Calculated properties

- Pb₅SeTe₄ in R3̄m: DFT-PBEsol (remark: doubtful) hole eff. mass (directional harmonic avg.) 0.106 m_e